DFT results

Crystal; Space group; Method; Result
Re-Ni-Ir compound ReNi₂Ir₃; No. 189; DFT-r2SCAN; formation energy -0.05 eV/atom
cesium cadmium palladium fluoride Cs₂CdPdF₆; No. 225; DFT-r2SCAN; "calculated density 5.71 g/cm^3; energy above the lowest-energy combination of other phases 17 meV per atom; atomization energy per atom 3.60 eV/atom"
CaZrTeO₆; No. 33; DFT-r2SCAN; formation energy -2.56 eV/atom
ordered Na₀.₂₅Li₀.₇₅Cl; No. 166; HSEsol; "theoretical smallest direct gap 7.21 eV; calculated density 2.21 g/cm^3; energy above the lowest-energy combination of other phases 12 meV per atom"